Calculated properties

- one bismuth atom on an unsupported 1H-WS$_2$ monolayer with two neighbouring columns of sulfur removed, at its adsorption site: r²SCAN+rVV10 net atomic charge of Bi from Bader analysis 0.28 e, Hirshfeld spin moment of Bi 0.30 μ_B, net spin moment 1 μ_B, d$_{min}$(Bi–W) 2.82 angstrom
- one Bi atom on free-standing monolayer 1T-SnS2 with one S vacancy in the upper face, where it lands from above: r²SCAN+rVV10 net atomic charge of Bi from Bader analysis 0.14 e, Hirshfeld spin moment of Bi 0.54 μ_B, net spin moment 1 μ_B, d$_{min}$(Bi–Sn) 2.92 angstrom